Simulation summary

compound	symmetry	case	method	calculated E<sub>g</sub> [eV]
MgPbSSe	P2/m	constrained to the PbCdSSe lattice	PBEsol	0.00